Computed values

In experiments on NbSe2 (P-6m2), the density is 6.28 g/cm³ (layered hexagonal). 4H-NbSe2 was studied in r2SCAN+rVV10, where its density ρ equals 6.20 g/cm^3, its energy above the convex hull of competing phases equals -47 meV atom⁻¹, its cohesive energy (E_coh) equals 5.07 eV/atom and its DOS at EF equals 0.34 per eV per atom. Sr2YGa2S6F [P-421m] was studied in r2SCAN+rVV10, where its density ρ equals 3.40 g/cm^3, its energy above the convex hull of competing phases equals 193 meV atom⁻¹ and its cohesive energy (E_coh) equals 4.69 eV/atom. K2NiCu4F2 [P4/nmm, #129] was studied in r2SCAN meta-GGA, where its density ρ equals 5.20 g/cm^3, its energy above the convex hull of competing phases equals 190 meV atom⁻¹, its cohesive energy (E_coh) equals 3.74 eV/atom and its DOS at EF equals 0.28 per eV per atom. Within r2SCAN meta-GGA, Al35VN36 [P3m1, #156] is found to have a density ρ of 3.31 g/cm^3, an energy above the convex hull of competing phases of 22 meV atom⁻¹ and a cohesive energy (E_coh) of 5.81 eV/atom. Within r2SCAN+rVV10, InClF2 [Cmcm, #63] is found to have a density ρ of 3.76 g/cm^3, an energy above the convex hull of competing phases of 96 meV atom⁻¹ and a cohesive energy (E_coh) of 3.69 eV/atom. Within r2SCAN+rVV10, CsSc2S3 [P-3m1, #164] is found to have a density ρ of 3.91 g/cm^3, an energy above the convex hull of competing phases of 7 meV atom⁻¹, a cohesive energy (E_coh) of 5.13 eV/atom and a DOS at EF of 0.29 per eV per atom. HgW2Se2S2 [P-3m1, #164] was studied in r2SCAN meta-GGA, where its density ρ equals 8.70 g/cm^3, its energy above the convex hull of competing phases equals 21 meV atom⁻¹ and its cohesive energy (E_coh) equals 4.54 eV/atom. LiAl3 [I4/mmm] was studied in r2SCAN meta-GGA, where its density ρ equals 2.27 g/cm^3, its energy above the convex hull of competing phases equals 31 meV atom⁻¹, its cohesive energy (E_coh) equals 3.15 eV/atom and its DOS at EF equals 0.31 per eV per atom. Within r2SCAN meta-GGA, ordered Ba0.25Sr0.75Ag [Pm, #6] is found to have a density ρ of 5.27 g/cm^3, an energy above the convex hull of competing phases of 4 meV atom⁻¹, a cohesive energy (E_coh) of 2.64 eV/atom and a DOS at EF of 0.56 per eV per atom. Within r2SCAN meta-GGA, CuPdVO6 [P21/m] is found to have a density ρ of 4.65 g/cm^3, an energy above the convex hull of competing phases of 142 meV atom⁻¹ and a cohesive energy (E_coh) of 4.47 eV/atom. KNaSrTaO4F [P21/c, #14] was studied in r2SCAN meta-GGA, where its density ρ equals 4.45 g/cm^3 and its cohesive energy (E_coh) equals 5.61 eV/atom. Within r2SCAN meta-GGA, K2CaOsO6 [Fm-3m, #225] is found to have a density ρ of 4.70 g/cm^3, an energy above the convex hull of competing phases of -42 meV atom⁻¹ and a cohesive energy (E_coh) of 4.76 eV/atom.